Computed values

| Compound | Space group | System | Theory | Remark | Result |
|---|---|---|---|---|---|
| amorphous Ta₂O₅ with 4.7 OH per 100 Å² of surface | - | reaction O-H* + HfCl4 → O-HfCl3* + HCl at a full inhibitor layer of butanethiol (bound by BuSH + OH* → C4H9S* + H2O; 3.1 per nm²), A = 1.27 nm², P = 10 Pa | transition-state theory on ωB97M-V//r²SCAN+rVV10 | not checked against measurements; an unconfirmed saddle; one patch of a glass that a learned potential made; the slab has a lower form; with estimated vibrations | log10 of the site-normalized net reaction rate in s⁻¹ at 150 °C, with competing channels neglected 1.1; log10 of the site-normalized net reaction rate in s⁻¹ at 250 °C, with competing channels neglected 3.3; log10 of the site-normalized net reaction rate in s⁻¹ at 350 °C, with competing channels neglected 4.0 |
| (110)-stacked superlattice of MgO and CaO, both in the sodium chloride structure | - | 3 and 1 cation planes in turn, stress-free, space group Pmmm, pseudocubic axes a ≤ b | DFT (PBEsol) | the same calculation in r2SCAN+rVV10 missed its lab check | soft-mode wavenumber along a 162 cm⁻¹; ω_soft (E ∥ b) 162 cm⁻¹; soft-mode frequency ω_s in the c direction 234 cm⁻¹; soft-mode dielectric strength normalised to the sum over all polar phonons (E ∥ a) 0.34; fractional soft-mode contribution to ε_ion along b 0.34; fractional soft-mode contribution to ε_ion along c 0.82 |
| LiZrSe₂ | P3̄m1, no. 164 | r²SCAN geometry | LAK | the lattice has imaginary phonons at 295 K in one or more functionals | ρλ along the a axis at constant λ 12.6 ×10⁻¹⁶ Ω m²; ρλ along the c axis at constant λ 102 ×10⁻¹⁶ Ω m²; ρλ product (constant mean free path, from the direction-averaged conductivity) 17.8 ×10⁻¹⁶ Ω m² |
| sinoite (Si₂N₂O) | - | hydrogen-boron pair (Hᵢ–B(Si)), ground-state configuration in each charge state | HSE06 hybrid DFT | the supercell may bias an open shell's anisotropy; not checked against measurements | change in defect formation energy at -1.5% volumetric strain under hydrostatic deformation, charge state +1, Fermi level at the VBM -163 meV; formation energy at -2% (001) biaxial strain relative to the unstrained crystal, charge state +1, Fermi level at the valence band maximum -473 meV; strain-induced shift in formation energy for charge state q = +1 with E_F at the valence band maximum, uniaxial stress along [100], ε = -1% -92 meV |
| [Pb(NH₂OH)(OH)(H₂O)₄]⁺ in aqueous solution | - | distorted pentagonal pyramidal, singlet, ligand bound by 1 amine N, protonated at O on N; ligand, in any protonation state: hydroxylamine | ωB97M-V/SMD//B3LYP-D4 with no outer waters | - | E_HOMO -9.797 eV; orbital energy of the possibly diffuse LUMO 0.598 eV; solvation energy from a continuum solvent model -338.5 kJ mol⁻¹; dipole moment (origin at the center of mass) 10.34 D |
| clean (110) surface of molybdenum | - | reaction [C5H14NSi]* + Ru(EtCp)2 → EtCp* + [C5H14NSi]Ru(EtCp)* (Ru(EtCp)2 = bis(ethylcyclopentadienyl)ruthenium) at a full inhibitor layer of (dimethylamino)trimethylsilane (bound by SiMe3(NMe2) → SiC5H14N* + ½ H2; 2.0 per nm²), A = 1.54 nm², P = 10 Pa | transition-state theory on optB88-vdW//r²SCAN+rVV10 | not checked against measurements; from a constrained structure, not a true saddle; with estimated vibrations | log10 of the rate constant from the adsorbed state in s⁻¹ at 250 °C -29.0 |
| 6-layer WS₂ slab with the stacking sequence AbA BcB AbA BcB AbA BcB | - | stacking sequence read from the bottom up, capital letters denote anions | r²SCAN+rVV10 | not checked against measurements | layer 6 contribution to the VBM (layers counted from the bottom) 3 %; conduction band minimum at 0.53 of the way along Γ–K relative to the top vacuum level -4.098 eV; projected weight of the lowest-energy conduction band state on layer 1 from the bottom 6 %; projected weight of the lowest-energy conduction band state on layer 2 from the bottom 15 %; projected weight of the lowest-energy conduction band state on layer 3 from the bottom 30 %; projected weight of the lowest-energy conduction band state on layer 4 from the bottom 23 % |
| bare tungsten (110) facet | - | etch step ClF3(g) → Cl (on 3 W) + F (on 1 W) + 2 F (each on 2 W) (ClF3 breaking its Cl-F bond), 1.13 nm² surface cell | r²SCAN+rVV10 | not checked against measurements; no saddle was found | barrier height measured from the initial state of the reaction path 0.00 eV |
| an O vacancy in a stack of amorphous HfO2 and amorphous SiO2 between TiN(001) electrodes with 1.7 more O per nm² | - | 2.0 Å from the electrode's outer plane at interface 2 (with the amorphous SiO2), at a site bonded to 1 Si + 1 Ti, 8.6×10¹³ per cm² | DFT (PBEsol) | one site in one model; not checked against measurements | formation energy at the Fermi energy of the electrode, using the O₂ molecule as the chemical potential reference 5.37 eV; oxygen scavenging energy of this site, with the O ending as an interstitial in the electrode interior (negative = favorable) 6.92 eV; energy to transfer this site's O onto an already vacant N site of the electrode (negative if energetically favourable) 1.12 eV; energy to move O from this site to the nearer interface (negative if favorable) 3.18 eV |
| complex of one oxygen vacancy and 2 hydrogen atoms near the a-HfO₂/a-InGa₃Zn₂O₈ interface | - | a-HfO₂ side of interface 1, d = 2.0 Å | r2SCAN meta-GGA | one site in one model; includes a wider rearrangement of the stack; a lower structure may be missing; the passivant doesn't stay bonded at the defect; not checked against measurements | binding energy against dissociation into 2 free H atoms (positive = bound), at E_F = E_V of amorphous InGa₃Zn₂O₈ 9.48 eV; binding energy of 2 H relative to free atoms (positive = bound), with the Fermi level at midgap of amorphous InGa₃Zn₂O₈ 7.77 eV; binding energy against dissociation into 2 free H atoms (positive = bound), at E_F = E_C of amorphous InGa₃Zn₂O₈ 6.06 eV |
| on Ir(111), the step SiHOC(CH₃)(CHC(CH₃)(O))(a) → acac(a) + SiH(a) | - | acac: acetylacetonate | rev-vdW-DF2 | - | d(O–Si) at the transition state for the bond being cleaved 2.42 Å; absolute value of the transition-state imaginary frequency, frozen slab 186 cm⁻¹; Q_ads^TS (Bader, net) 0.52 e; ΔZPE‡ (forward) -0.05 eV |
| gaseous IrO2H | - | name: hydridodioxoiridium | r²SCAN-D4//ωB97X-D3(BJ) | not checked against measurements | vertical IP 10.85 eV; ionization energy (adiabatic) 10.66 eV; vertical electron affinity (VEA) 1.35 eV; EA_ad 1.85 eV; vertical photodetachment energy of the anion 2.09 eV |